Simulation summary

We ran r2SCAN on r2SCAN+rVV10 geometries on a surface Si atom (bonded to 3 C, and to O of the adsorbate; 0.1 Å below the adsorbate-free surface's top heavy atom) beside intact adsorbed acetylacetone (enol) on unterminated 4H-SiC(11-20) surface (adsorbed at an areal density of 0.93/nm²) (remark: at best metastable, as a reacted form is lower) and found that its atoms-in-molecules (AIM) charge on Si in the ground state is 2.89 e and its Bader charge on core-ionised Si, counting the hole's positive charge is 2.23 e. When a surface Si atom (bonded to H and 3 N; 0.5 Å above the adsorbate-free surface's top heavy atom) beside reacted SiH4 (split into SiH3 (on N) and H (on Si)) on clean β-Si3N4(10-10) slab (adsorbed at an areal density of 0.76/nm²) is calculated with r2SCAN on r2SCAN+rVV10 geometries (remark: other products may be lower), the atoms-in-molecules (AIM) charge on Si in the ground state is 3.00 e and the Bader charge on core-ionised Si, counting the hole's positive charge is 2.78 e.